DFT (r2SCAN) predicts that HfCoSi (R-3m) has a volume of 16.0 Å^3/atom.

DFT (r2SCAN) gives LaMoN3 (P21/m) (+1% biaxial strain in the (001) plane) a strain energy E$_s$ of 1.929 meV per atom and a mean in-plane stress (negative in compression) of 1.918 GPa.

DFT (r2SCAN) gives tetragonal Mo5Si3 (I4/mcm) (-0.75% uniaxial strain along [110]) a N(E) within ~0.4 eV of E$_F$ of 0.611 states/eV per atom, a strain energy E$_s$ of 1.016 meV per atom and a σ (uniaxial, tension positive) of -2.925 GPa.

DFT (PBEsol) gives Cd2 Hg3 S5 (R3m) a formation energy per atom of -0.35 eV atom⁻¹.

PBEsol+DMFT predicts that Fe3 Ni1 (P2/m) (uniaxial strain ∥ [100]: +1%) has a max. long-lived d moment (PM state) of 1.920 μ_B and a maximum instantaneous local moment of a d shell of 2.415 μ_B.

vdW-DF-cx predicts that Al4 Cu1 Ir3 (Pmmm) has a N(E) within ~0.2 eV of E$_F$ of 0.377 states/eV per atom.

PET-MAD-S 1.6 (machine-learned potential) predicts that Ti1 W4 (I4/m) has an elastic stiffness coefficient c$_{44}$ of 106.1 GPa, a Voigt-Reuss-Hill Poisson ratio ν$_{VRH}$ of 0.287, a polycrystalline longitudinal sound velocity of 4.615 km s⁻¹, a transverse wave speed c$_T$ in a polycrystalline solid of 2.522 km s⁻¹ and a θ$_D$ from elastic constants of 332.4 K.

DFT (PBEsol) gives Pb1 Se2 Zn1 (P4/mmm) a volume of 23.7 Å^3/atom.

rev-vdW-DF2 gives PtSe$_2$ (platinum diselenide) (P2$_1$/c) a Hill-averaged shear modulus G$_H$ of 21.26 GPa, a Young's modulus (Voigt–Reuss–Hill average) of 54.34 GPa and a Voigt-Reuss-Hill Poisson ratio ν$_{VRH}$ of 0.278.

SCAN+rVV10 predicts that Mn3 Zr5 (P4/mmm) has a volume of 17.8 Å^3/atom.

optB88-vdW gives RuSe2 (P-3m1) a computed bandgap of 0.00 eV. As measured, RuSe2 (Pa-3) has an optical gap of 1.0 eV (300 K, direct).

HISS predicts that CoPtNi2Si4 (I4mm) (I4mm order with 20% unlike pairs) (remark: doubtful: it includes the strain energy of another functional's geometry) has a total energy minus that of the I4mm configuration in which 100% of pairs are unlike of 3.041 meV per atom.

DFT (PBEsol) predicts that Fe1 Mn4 N2 Sn2 V1 (I4/mmm) (lattice fixed to that of Mn$_4$VFeGe$_2$N$_2$) (remark: doubtful) has a N(E) within ~0.2 eV of E$_F$ of 0.692 states/eV per atom, a spin polarisation of the electronic states near the Fermi level of -8.29 % and a largest atomic spin magnetic moment of 1.009 μ_B.

MN12-SX gives Ag1 Ga1 Mg2 Se1 Te3 (Cm) a computed bandgap of 2.20 eV.

DFT-LDA gives F2 Ir2 Se1 Te1 (P3m1) (P3m1 site ordering, fraction of unlike pairs = 25%) (remark: doubtful: it includes the strain energy of another functional's geometry) a total energy minus that of the P3m1 configuration in which 50% of pairs are unlike of 324.1 meV per atom.

SevenNet-l3i5 (machine-learned potential) predicts that Pb2 Sc6 Sn1 Zn6 (C2/m) (remark: without LO-TO splitting) has a highest Γ-point phonon frequency of 217 cm^-1.

hybrid DFT (HSE06) gives Co6 Cr1 Mn3 Nb2 (C2/m) a N(E) within ~0.4 eV of E$_F$ of 0.253 states/eV per atom, a spin polarisation of the electronic states near the Fermi level of 49.90 % and a largest atomic spin magnetic moment of 3.719 μ_B.

DFT (PBEsol) predicts that Ir1 Nb1 Si1 (F$\bar{4}$3m) (lattice fixed to that of NbIrGe) has a Voigt-Reuss-Hill Poisson ratio ν$_{VRH}$ of 0.309, a polycrystalline longitudinal sound velocity of 5.515 km s⁻¹, a transverse wave speed c$_T$ in a polycrystalline solid of 2.902 km s⁻¹ and a θ$_D$ from elastic constants of 371.4 K.

DFT (PBEsol) gives Al1 Ga1 In6 N8 (P3m1) (+1.2% equibiaxial strain in (0001)) a hole conductivity effective mass (directional harmonic mean) of 0.133 m_0, a strain energy E$_s$ of 3.421 meV per atom and a mean in-plane stress (negative in compression) of 3.314 GPa.

DFT (PBEsol) gives Al5 Co1 Mo1 Ti3 (P4mm) a N(E) within ~0.2 eV of E$_F$ of 0.754 states/eV per atom.

PBEsol+DMFT gives Mo1 Se1 Te1 (P$\bar{3}$m1) a computed bandgap of 0.22 eV.

DFT (PBEsol) predicts that Ge1 Mg2 Rh4 Zr1 (P4/mmm) has a softest optical mode frequency at q = 0 (negative if unstable) of 113.4 cm^-1.

hybrid DFT (HSE06) gives ZrIrZn5 (P4/mmm) (remark: doubtful: it includes the strain energy of another functional's geometry) a formation energy per atom of -0.31 eV atom⁻¹.

DFT (PBEsol) gives Cu1 Np1 O1 Sb1 (P4/nmm) a mass per unit volume of 10.64 g cm⁻³, a mean nearest-neighbour distance of 2.434 Å, an a-axis length of 3.939 Å, a c-axis length of 8.818 Å and a mean distance d$_{avg}$ of the 4 nearest atoms from the Sb site of 2.576 Å.

DFT (PBEsol) gives Nb2AlGa (F222) a N(E) within ~0.4 eV of E$_F$ of 0.356 states/eV per atom and a ΔE vs. P2/c order of -10.31 meV per atom.

LAK gives Co2 Ir3 Mo1 (P$\bar{6}$m2) (remark: doubtful: it includes the strain energy of another functional's geometry) a formation energy per atom of -0.11 eV atom⁻¹.

hybrid DFT (HSE06) predicts that O2 Sb2 Te1 (I4/mmm) has a formation energy per atom of -0.67 eV atom⁻¹.

MGGAC gives tetragonal V₃AuN (#123) (at the lattice parameters of Mn₃AuN) a computed bandgap of 0.00 eV.

DFT (PBEsol) predicts that In6Te2S (C2/m) has a volume of 28.2 Å^3/atom.

BEEF-vdW predicts that Be1 Mn1 Se2 (I$\bar{4}$2d) (remark: not the ground state) has a hole conductivity effective mass (directional harmonic mean) of 0.435 m_0 and a largest atomic spin magnetic moment of 4.342 μ_B.

hybrid DFT (HSE06) predicts that SrO2 (I4/mmm) (+2% uniaxial strain along [100]) has a computed lowest direct band-gap energy E$_{dir}$ of 4.492 eV, a strain energy E$_s$ of 2.578 meV per atom and a σ (uniaxial, tension positive) of 2.885 GPa.

DFT (PBEsol) predicts that YCrPd6 (P4/mmm) (remark: not the ground state) has a K$_0$ of 162 GPa.